{"compound": "bare β-Ga2O3(010)", "system": "surface Ga atom (bonded to 5 O; 1.7 Å below the adsorbate-free surface's top heavy atom) beside reacted AlMe3 (split into C2H6Al (on Ga and O) and CH3 (on Ga)), coverage 0.73 per nm²", "method": "r2SCAN ΔSCF on r2SCAN+rVV10 geometries", "remark": "its lab check passed, but had no case like this; the surface is metastable, as it has a lower form; other products may be lower", "Ga 2p3/2 chemical shift referenced to the substrate's own Ga 2p3/2 line [eV]": 0.45, "initial-state contribution to the Ga 2p3/2 core-level shift relative to the substrate peak [eV]": 0.49, "Ga 2p3/2 core-level shift from the substrate line (final-state part only) [eV]": -0.04}
{"compound": "bare GaAs(110)", "system": "surface Ga atom (bonded to 3 As, and to Cl of the adsorbate; 0.4 Å below the adsorbate-free surface's top heavy atom; one of 2 alike) beside intact adsorbed TiCl4, coverage 0.74 per nm²", "method": "PBEsol ΔSCF on r2SCAN+rVV10 geometries", "remark": "its lab check passed, but had no case like this", "Ga 2p3/2 chemical shift referenced to the substrate's own Ga 2p3/2 line [eV]": 0.30}